Calculated properties

Q: What does HSE06 on r²SCAN geometries give for Zr-substituted β-Ga2O3 (C2/m, Zr on Ga sites, Zr/(Zr+Ga) = 4.17 at.%, 1.6×10²¹ cm⁻³) (r2SCAN cell dimensions of the dopant-free crystal, periodic neutral dopants on 6-coordinate sites with O ligands, local point group m, spin-orbit effects excluded) (remark: not checked against measurements)?
A: The average energy above the valence band maximum of the Zr d level in the conduction band is 6.50 eV, the lower edge of the Zr d level in the conduction band relative to the VBM is 6.15 eV, the Zr d-level top in the CB (relative to VBM) is 6.81 eV, the Zr d-level occupancy (level in the CB) is 0.0 % and the weight on the Zr site of the Zr d level in the CB is 61 %.